Simulation summary

amorphous In-Ga-Zn-O (In:Ga:Zn = 5:1:6), In atom (bonded to 5 O; to 6 O without the defect; 2.49 Å from the defect) at an O vacancy holding one H (charge -1; as H on metal; the missing O was bonded to 2 In and 2 Zn; nearest metals In at 1.6 Å, In at 1.9 Å, In at 2.5 Å, Zn at 2.5 Å and Zn at 2.8 Å) / LAK on r2SCAN geometries (remark: such values missed their lab check, which had only other elements; a learned potential made the glass; it may ionize in a larger cell; metals trap two of the electrons, and in HSE06 such forms are almost never as stable as charge +1; includes a lasting rearrangement of the glass; the sign means little, as η is near 1) / ¹¹⁵In NQCC (C_Q): 134 MHz
the gas-phase dissociative ionization e⁻ + ClO3F → ClO3⁺ + F + 2 e⁻ / r2SCAN-D4//ωB97X-D3(BJ) (remark: not checked against measurements) / thermodynamic energy threshold E_thr at 0 K: 13.70 eV
vapor-phase elimination of atomic Cl from MoO2Cl2(OH2) to give MoO2Cl(OH2) / r2SCAN-D4//ωB97X-D3(BJ) (remark: not checked against measurements) / dissociation energy at 0 K: 3.77 eV
single Mo adatom on the Ru(0001) surface alloy with 25 at.% Au in the outermost layer / PBEsol (remark: the same calculation in r2SCAN+rVV10 missed its lab check on metal adatoms; the added element's arrangement is assumed) / adatom binding energy relative to the free atom (negative = bound): -6.200 eV
pristine W(110), reaction C2H5O* → C2H4O + H* at a full inhibitor layer of ethanol (bound by EtOH → C2H5O* + ½ H2; 6.7 per nm²), cell footprint 1.48 nm² / r2SCAN+rVV10 / d_TS(C–H) of the bond cleaved in the reaction: 1.55 Å / lower bound on the magnitude of the imaginary vibrational frequency at the transition state: 872 1/cm
HfO2 in Pca21, Sc on Hf's site / r2SCAN / closest scandium–oxygen distance, charge state 0: 2.11 Å / off-center distance of the Sc dopant, charge state 0: 0.14 Å
the aqueous cleavage of the Si-H bond of Si(GeH3)(SiH3)(OH)-H (a cluster model of SiGe) by water, 3 further explicit waters, in pure water, direct path with no adduct / r2SCAN-D4/SMD//B3LYP-D4 (remark: this method missed its lab check) / ΔG(separated reactants → reactant complex) at 25 °C: 10.2 kJ mol⁻¹ / ΔG_TS relative to the free reactants at 25 °C (Si–O formed, Si–H broken, 3 H transferred): 86.8 kJ mol⁻¹ / Gibbs free energy change from the separated reactants to the product complex at 25 °C: -65.7 kJ mol⁻¹
a-Al2O3 (7.2 OH/nm²), reaction O-H* + SiH3(nBu) → O-SiH2(nBu)* + H2 (SiH3(nBu) = butylsilane), at a gas pressure of 10 Pa, in a 1.11 nm² simulation cell / transition-state theory on ωB97M-V//r2SCAN+rVV10 (remark: not checked against measurements; one patch of a glass that a learned potential made; the slab has a lower form) / log10 of the desorption rate constant of the gaseous product in s⁻¹ at 250 °C: 12.9
amorphous In-Ga-Zn-O (In:Ga:Zn = 4:1:1), O atom (bonded to 4 In at 2.08 to 2.31 Å), undefected host, quenched structure no. 2 / LAK on r2SCAN geometries (remark: such values missed their lab check; a learned potential made the glass) / ¹⁷O quadrupolar coupling constant C_Q: -1.67 MHz
amorphous In-Ga-Zn-O (In:Ga:Zn = 4:2:3), O atom (bonded to 1 In and 2 Zn; to 2 In and 2 Zn without the defect; 2.51 Å from the defect) at an O vacancy holding one H (charge -1; as H on metal; the missing O was bonded to 1 In, 1 Ga and 1 Zn; nearest metals Zn at 1.8 Å, In at 1.8 Å, In at 2.8 Å, In at 2.9 Å and Ga at 3.1 Å) / LAK on r2SCAN geometries (remark: such values missed their lab check; a learned potential made the glass; metals trap two of the electrons, and in HSE06 such forms are almost never as stable as charge +1) / ¹⁷O quadrupolar coupling constant C_Q: -3.04 MHz
pristine Co(0001), WF6 adsorbed, cell footprint 0.84 nm² / transition-state theory on r2SCAN+rVV10 / Arrhenius E_a for molecular desorption at 250 °C: 0.75 eV / log10 of the frequency factor for molecular desorption in s⁻¹ at 250 °C: 16.9 / common logarithm of k_des in s⁻¹ for the molecularly adsorbed species leaving intact at 150 °C: 8.0 / common logarithm of k_des in s⁻¹ for the molecularly adsorbed species leaving intact at 250 °C: 9.7 / common logarithm of k_des in s⁻¹ for the molecularly adsorbed species leaving intact at 350 °C: 10.9 / common logarithm of k_des in s⁻¹ for the molecularly adsorbed species leaving intact at 450 °C: 11.6
amorphous In-Ga-Zn-O (In:Ga:Zn = 1:2:1), Ga atom (bonded to 4 O; 2.50 Å from the defect) at interstitial H (charge +1; as a hydroxyl; nearest metals Ga at 2.3 Å, Zn at 2.4 Å, Ga at 2.5 Å, Zn at 2.7 Å and Ga at 2.9 Å) / r2SCAN (remark: such values missed their lab check; a learned potential made the glass; the sign means little, as η is near 1) / ⁷¹Ga quadrupole coupling constant (C_Q): 7.2 MHz / EFG asymmetry parameter η: 0.94
transition state of the gas-phase reaction Si(CH3)3(N(CH3)2) + cyclo[OSiH2OSiH2OSiH2] → Si(CH3)3(OSiH2OSiH2OSiH2N(CH3)2), singlet path; second reactant: a molecular model of a siloxane ring of three Si; surface modeled: silica / ωB97X-D3(BJ) / magnitude of the imaginary wavenumber: 126 1/cm / Hirshfeld group charge Q of the atoms originating from the first reactant: 0.19 e
Ga/P co-substituted anatase TiO2 with 1 Ga and 1 P on the Ti sublattice per 16 f.u., lowest in energy of the arrangements tried, relaxed to σ_ij = 0, P1 space group, ideal anatase frame with a ≤ b, one domain, fixed-strain response at 0 K / PBEsol (remark: the same calculation in r2SCAN+rVV10 missed its lab check; the cell is polar, so this may be a frozen ferroelectric's response) / ⟨ε_s⟩: 41.7 / static dielectric tensor component ε_aa: 48.3 / ε_b(0): 52.8 / zero-frequency relative permittivity for E ∥ c: 24.0
gas-phase reaction B(iBu)Cl2 → BCl2 + iBu / a collision-limit estimate on PBE0-D3(BJ) (remark: not checked against measurements) / upper limit of log10 k∞ (k∞ in s⁻¹) at 200 °C: -26.5 / upper limit of log10 k∞ (k∞ in s⁻¹) at 300 °C: -18.4 / upper limit of log10 k∞ (k∞ in s⁻¹) at 400 °C: -12.7
amorphous In-Ga-Zn-O (In:Ga:Zn = 3:2:1), O atom (neighbours Ga at 1.83 Å (which has 4 O), In at 2.07 Å (5 O), In at 2.17 Å (6 O)), undefected host, quenched structure no. 1 / LAK ΔSCF on r2SCAN geometries (remark: not checked against measurements; a learned potential made the glass) / O 1s core-level binding energy shift relative to the O average in the defect-free film: 0.26 eV
amorphous SiO2 with 4.1 OH per nm², reaction O-H* + MoCl5 → O-MoCl4* + HCl at a full inhibitor layer of bis(dimethylamino)dimethylsilane (bound by SiMe2(NMe2)2 + H* → SiC4H12N* + C2H7N; 2.1 per nm²), 1.45 nm² cell, gas at 10 Pa / transition-state theory on optB88-vdW//r2SCAN+rVV10 (remark: not checked against measurements; one patch of a glass that a learned potential made; the slab has a lower form; with estimated vibrations) / log₁₀ of the net reaction rate per surface site (s⁻¹) at 250 °C, side reactions ignored: -2.4 / log₁₀ of the net reaction rate per surface site (s⁻¹) at 400 °C, side reactions ignored: -2.2 / log₁₀ of the net reaction rate per surface site (s⁻¹) at 550 °C, side reactions ignored: -2.0
isolated neutral C–Re atom pair, lowest state found, referenced to the free atoms / scalar-relativistic MP2 (remark: not checked against measurements) / interaction energy at a separation of 0.2 Å: 7126.7 eV / interaction energy at a separation of 0.25 Å: 4349.1 eV / interaction energy at a separation of 0.3 Å: 2837.4 eV / interaction energy at a separation of 0.35 Å: 1913.3 eV / interaction energy at a separation of 0.4 Å: 1321.7 eV / interaction energy at a separation of 0.45 Å: 937.4 eV
amorphous phase of Ru80P20, without spin polarization / r2SCAN (remark: not checked against measurements; a learned potential made the glass; rough, from one cell) / bulk modulus: 290 GPa
HfSiO4 in I4_1/amd, vacancy on the hafnium sublattice, charge +1, spin 1/2, about C1 symmetry, nucleus: Si with 4 O at 1.62 to 1.63 Å, 3.43 Å from the atom with the most spin / r2SCAN on HSE06 geometries (remark: the state is in doubt; the isotropic part lacks core polarization) / Fermi-contact hyperfine coupling a for silicon-29: 2.08 MHz / anisotropic HF interaction constant b for ²⁹Si (defined by A∥ = a + 2b): -0.34 MHz
TaAs in I41md, free-standing 0.8 nm diameter [110] nanowire, 14 atoms per repeat, as Ta7As7 / PBEsol on rescaled r2SCAN geometries (remark: this method missed its lab check on elements' work functions; partly reconstructed from the ideal cut) / electron work function: 4.54 eV
bare Ir(111) surface, surface Ir atom (bonded to 9 Ir, and to I and Ti of the adsorbate; 0.1 Å above the adsorbate-free surface's top heavy atom; one of 2 alike) beside reacted TiI4 (split into I2Ti (on Ir) and 2 × I (on Ir)), adsorbate coverage of 0.98 per nm² / r2SCAN on r2SCAN+rVV10 geometries (remark: other products may be lower) / Bader effective charge of iridium in the ground state: -0.07 e / final-state partial charge on Ir from Bader analysis, including the charge of the core hole: -0.22 e
C7H6N2 in an aqueous medium, singlet, protonated at ring N; ligand, in any protonation state: benzimidazole / ωB97M-V/SMD//B3LYP-D4 with 12 explicit outer waters / mean sum of IAO partial charges on the outer water molecules: -0.07 e
the gas-phase protolysis Ru(EtCp)2 + N2H4 → Ru(NH2NH)(EtCp) + EtCpH, EtCpH: 1-ethylcyclopentadiene / ωB97X-D3(BJ) / entropy of the singlet transition state relative to the separated reactants at 298 K and 1 bar: -175.8 J/(mol K) / ΔZPVE from the separated reactants to the singlet TS: -10.4 kJ mol⁻¹
Cu2O(100) with 5.6 bridging OH/nm² (model of native copper oxide), reaction O-[C3H9Si]* + Ru(EtCp)2 → O-Ru(EtCp)* + [C3H9Si]EtCp (Ru(EtCp)2 = bis(ethylcyclopentadienyl)ruthenium) at a full inhibitor layer of (dimethylamino)trimethylsilane (bound by SiMe3(NMe2) + H* → SiC3H9* + C2H7N; 2.8 per nm²), at a gas pressure of 10 Pa, in a 1.43 nm² simulation cell / transition-state theory on r2SCAN+rVV10 (remark: not checked against measurements; from a constrained structure, not a true saddle; the final products' energy is unknown; with estimated vibrations) / log₁₀ of the net reaction rate per surface site (s⁻¹) at 150 °C, side reactions ignored: -59.1 / log₁₀ of the net reaction rate per surface site (s⁻¹) at 250 °C, side reactions ignored: -47.9 / log₁₀ of the net reaction rate per surface site (s⁻¹) at 350 °C, side reactions ignored: -40.2
clean Si(001)-2x1 with its in-plane lattice constant changed by +1.5%, reaction SiH4(g) → SiH3* + H* (dissociative adsorption) at the two atoms of one dimer (bare Si and bare Si), cell cross-section 2.44 nm² parallel to the surface / transition-state theory on RPBE//r2SCAN+rVV10 (remark: r2SCAN+rVV10 missed its lab check on barriers) / log10 of the rate in s⁻¹ per unoccupied site for gas-phase reactant at 1 Torr crossing the barrier at 400 °C: 0.6 / log10 of the rate in s⁻¹ per unoccupied site for gas-phase reactant at 1 Torr crossing the barrier at 600 °C: 1.2 / log10 of the rate in s⁻¹ per unoccupied site for gas-phase reactant at 1 Torr crossing the barrier at 800 °C: 1.6 / log10 of the rate in s⁻¹ per unoccupied site for gas-phase reactant at 1 Torr crossing the barrier at 1000 °C: 1.9
first intermediate in the aqueous cleavage of the Si-O bond of SiF3-OSi(NH2)3 (a cluster model of silicon oxynitride) by OH⁻, 3 further explicit waters, etchant at 1 mol/L, associative path; at this point: adduct / B3LYP-D4/C-PCM / d(Si–O) for the bond to the leaving group: 1.623 Å
CHCH(C)O* → CHCHO* + C* on Mo(111) / r2SCAN+rVV10//rev-vdW-DF2 (remark: not checked against measurements) / reaction energy E_rxn, non-interacting separate adsorbates: 0.23 eV
vapor-phase elimination of atomic F from SiF3(OH) to give SiF2(OH) / ωB97M-V//ωB97X-D3(BJ) (remark: not checked against measurements) / dissociation energy at 0 K: 7.04 eV
free-standing wz-AlN(0001) (bulk space group P6_3mc, thickness of 6 cation layers), 2×2 in-plane cell, positive termination decorated with Cl⁻ and negative termination with H⁺, 3 of each per 33 Å² / r2SCAN+rVV10 (remark: not checked against measurements) / surface stress along the 6.20 Å cell edge (tensile positive): 1.33 N/m / transverse surface stress (90° to the 6.20 Å cell axis, tensile > 0): 0.73 N/m / absolute in-plane shear surface stress parallel to the 6.20 Å cell edge: 0.01 N/m
initially bare GaAs(110), after adsorbing 8.9 HF per nm², 1.35 nm² cell / r2SCAN+rVV10 / q_Ga from Bader analysis before modification, averaged over surface Ga that will bond to 1 added F: 0.68 e / average Bader charge on surface Ga atoms with 1 added F, after surface modification: 1.04 e / initial mean bond distance to back-bonded As neighbours, intact bonds, for surface Ga that takes up 1 added F: 2.416 Å / ⟨d(Ga–As)⟩ of the intact back bonds after modification for surface Ga bonded to 1 of the added F atoms: 2.431 Å
4H-SiC, nickel-for-carbon substitution, Wyckoff 2a site, 4-fold coordinated by Si, mean neighbour distance 1.89 Å / r2SCAN with HSE06 band edges (remark: this method missed its lab check) / most positive stable charge state: 2 e / lower end of the stable charge-state range: -1 e